Computed values

The reaction O-H* + TiBr4 → O-TiBr3* + HBr on amorphous SiO2 with 4.1 OH/nm² (A = 1.45 nm², P = 10 Pa) was studied in transition-state theory on HSE06-D3(BJ)//r2SCAN+rVV10 (remark: r2SCAN+rVV10 missed its lab check on sticking probabilities; a higher saddle may lie on the way; a lower path may exist; one patch of a glass that a learned potential made; the adsorbed and transition states count from slightly different forms of the surface; the slab has a lower form), where its log10 of the net rate per site in s⁻¹, ignoring competing reactions (150 °C) equals 3.1, its log10 of the net rate per site in s⁻¹, ignoring competing reactions (250 °C) equals 2.3, its log10 of the net rate per site in s⁻¹, ignoring competing reactions (350 °C) equals 1.8 and its log10 of the net rate per site in s⁻¹, ignoring competing reactions (450 °C) equals 1.4.